Simulation summary

The (11-20) surface of TiVN (P3m1) (8.7 Å film) was studied in optB88-vdW, where its density of states within about 0.2 eV of the Fermi level equals 0.647 states/eV per atom, its spin polarisation near the Fermi level equals 9.57 % and its largest spin moment on one atom equals 0.865 μB.